amorphous Ga2O3, O atom (bonded to 3 Ga; 2.65 Å from the defect) (the 3rd highest in shift of 3 such) at an O vacancy holding two H (charge +2; as one H on metal and a hydroxyl; the missing O was bonded to 3 Ga; nearest metals Ga at 1.8 Å, Ga at 1.9 Å, Ga at 2.4 Å, Ga at 3.1 Å and Ga at 3.5 Å); r2SCAN (remark: not checked against measurements; a learned potential made the glass; without the cell's charged background, about 0.2 eV higher per unit of positive charge; with the core hole its sign may differ); initial-state O 1s binding-energy shift (relative to its element's mean in the defect-free film) -0.45 eV; initial-state O 1s binding-energy shift (relative to the same atom without the defect) 0.00 eV
BCl3 on fluorinated m-ZrO2(-111), surface F density 18.0 × 10¹⁴ cm⁻², coverage 0.75 per nm², intact; r2SCAN+rVV10 (remark: the surface is metastable, as it has a lower form; a bond of the surface opens); net Bader charge on the adsorbate 0.20 e; vacuum level shift on adsorption -0.12 eV
(110) facet of CsCl-type RuSi, Ru/Si-terminated, with adsorbed CN, 0.97 nm² cell; optB88-vdW//rev-vdW-DF2 (remark: not checked against measurements); mean formation energy per adsorbate (1.0 per nm², against CH4(g), NH3(g) and H2(g)) 2.54 eV; mean formation energy per adsorbate (3.1 per nm², against CH4(g), NH3(g) and H2(g)) 2.60 eV; mean formation energy per adsorbate (4.1 per nm², against CH4(g), NH3(g) and H2(g)) 2.61 eV
amorphous In-Zn oxide (In:Zn = 2:1), O atom (bonded to 3 In and 1 Zn at 1.99 to 2.33 Å), defect-free, quenched sample 1; r2SCAN with semicore states (remark: such values missed their lab check; a learned potential made the glass); quadrupole coupling C_Q of ¹⁷O -3.57 MHz
isolated neutral N–Te atom pair, lowest electronic state found, relative to the separate atoms; scalar-relativistic r2SCAN (remark: not checked against measurements); interaction energy (1 Å apart) 66.39 eV; interaction energy (1.1 Å apart) 40.30 eV; interaction energy (1.2 Å apart) 22.97 eV; interaction energy (1.3 Å apart) 11.93 eV; interaction energy (1.4 Å apart) 5.116 eV; interaction energy (1.5 Å apart) 1.066 eV
InGaZnO4 in a low-density amorphous state at 5.53 g/cm³, O atom (bonded to 1 In and 2 Zn; 3.46 Å from the defect) at an O vacancy holding one H (charge +1; as H on metal; the missing O was bonded to 1 In and 2 Zn; nearest metals Zn at 1.5 Å, Zn at 1.6 Å, In at 2.5 Å, Ga at 2.9 Å and Zn at 3.4 Å); r2SCAN (remark: such values missed their lab check; a learned potential made the glass); quadrupole coupling C_Q of ¹⁷O 5.26 MHz; field-gradient asymmetry η 0.71
reaction HCl* → Cl* + H* on Si-terminated tetragonal MoSi2(112) precovered with 8.1 Cl per nm², 1.24 nm² cell; optB88-vdW//rev-vdW-DF2 (remark: the same calculation in rev-vdW-DF2 missed its lab check on clean surfaces' barriers; the surface itself rearranges; the layer has a lower arrangement that the search missed; counts from the reactant's rearranged layer; the top may be too high, as its layer is in a higher form than the reactant's; may include a further rebuilding of the surface); reverse activation barrier from the separately adsorbed products 1.21 eV
isolated neutral Ti–Cd atom pair, lowest electronic state found, head-on collision, by centre-of-mass energy; scalar-relativistic Hartree-Fock (remark: not checked against measurements); distance of closest approach (at 3000 eV) 0.4157 Å
indium monophosphide, iridium substituting for indium (Ir_In); DD-RSH-CAM; distance from the Ir atom to its nearest neighbour, P (charge -1) 2.28 Å; displacement of the Ir atom from the lattice site (charge -1) 0.13 Å
loss of one H atom from adsorbed (CH3)3CNH to the surface, forming (CH3)3CN* and H*, on Al-terminated Al3Ta(110); RPBE//rev-vdW-DF2 (remark: not checked against measurements); reaction energy (each species adsorbed separately) 0.69 eV
CHCHCC(a) → C2H2(a) + C2(a) on the molybdenum (110) surface; rev-vdW-DF2; C-C distance in the transition state (breaking bond) 1.81 Å; magnitude of the transition state's imaginary frequency (rigid slab) 289 cm-1; net Bader charge on the adsorbate in the transition state -2.23 e; zero-point correction to the forward barrier -0.04 eV
amorphous indium gallium zinc oxide with an atomic ratio of In:Ga:Zn = 5:1:3, O atom (neighbours Ga at 1.85 Å (which has 4 O), Zn at 1.97 Å (4 O), In at 2.11 Å (5 O), Zn at 2.46 Å (3 O); 3.19 Å from the defect) at an O vacancy (charge 0; the missing O was bonded to 2 In and 2 Zn; nearest metals Zn at 1.7 Å, Zn at 1.8 Å, In at 2.4 Å, In at 2.7 Å and Zn at 2.7 Å), 1 eV broadening, energy scale calibrated to ZnO's measured peak; r2SCAN with half a core hole (remark: such values missed their lab check; a learned potential made the glass); onset of the O K-edge absorption (where the cross-section reaches 0.25 Mb) 531.61 eV; centroid of the O K-edge absorption (over 528 to 548 eV) 538.61 eV; peak energy of the O K-edge absorption (the only peak) 535.1 eV